DFT results

* Ca4N4ClF in C2: r²SCAN mean distance from the Ca site to its first shell of neighbours 2.563 Å
* Ca2CPNIBr in Pm: r²SCAN mean distance from the Ca site to its first shell of neighbours 3.093 Å